Measurements on TiGe2 (Fddd) find a band gap of 0 eV (metallic, no gap). HISS+SOC gives C54 TiGe2 (Fddd) a theoretical band gap of 0.00 eV.

MACE-MPA-0 (machine-learned potential) predicts that Ta3NbMo2 (I4/mmm) (+1% biaxial strain in the (001) plane) has an energy relative to the unstrained cell of 4.342 meV/atom and a mean in-plane stress, positive in tension of 3.950 GPa.

MACE-MPA-0 (machine-learned potential) predicts that Co4PtRh3 (#160) has an elastic constant C44 of 91.81 GPa, a Poisson's ratio (Hill average) of 0.293, a longitudinal speed of sound in a polycrystal of 5.680 km/s, a transverse speed of sound in a polycrystal of 3.075 km/s and an elastic Debye temperature of 433.3 K.

r2SCAN+rVV10 gives TiMnTe4 (C2/m) an energy of formation of -0.60 eV/atom.

MACE-MPA-0 (machine-learned potential) predicts that Ta4AlW5 (#123) (+1.2% biaxial strain in the (100) plane) has an energy relative to the unstrained cell of 5.949 meV/atom and a mean in-plane stress, positive in tension of 4.678 GPa.

LAK predicts that MgLaNi2Ga2 (P-3m1) (remark: doubtful: it includes the strain energy of another functional's geometry) has an energy of formation of -0.46 eV/atom.

PET-OMat-S (machine-learned potential) predicts that NiAg6 (#166) has an elastic constant C11 of 152.2 GPa, an elastic constant C12 of 82.53 GPa, an elastic constant C13 of 60.97 GPa, an elastic constant C33 of 171.4 GPa and an elastic constant C44 of 13.85 GPa.

HSE06 gives Ba4Bi2Se (#139) an energy of formation of -1.30 eV/atom.